DFT results

| Formula | System | Theory | Remark | Result |
|---|---|---|---|---|
| RuCp2 adsorbed on fluorinated α-Al2O3(1-102), with 8.2 terminal F and 8.2 bridging F per nm² | molecular adsorption, coverage 0.82 nm⁻² | r2SCAN+rVV10 | the clean slab may have lower forms; the surface is metastable, as it has a lower form; a bond of the surface opens | shortest bond from adsorbate Ru to surface Al 2.47 Å; largest change in Ru-C bond length on adsorption 0.067 Å; largest change in C-C bond length on adsorption -0.018 Å |
| Ru(acac)(CO) adsorbed on Al/Ru-terminated RuAl(110) | acac: acetylacetonate | rev-vdW-DF2 | - | shortest bond from adsorbate Ru to surface Al 2.38 Å; shortest bond from adsorbate Ru to surface Ru 2.73 Å; shortest bond from adsorbate C to surface Ru 2.02 Å; shortest bond from adsorbate O to surface Ru 2.08 Å; shortest bond from adsorbate O to surface Al 1.94 Å; longest C-C bond length within the adsorbate 1.52 Å |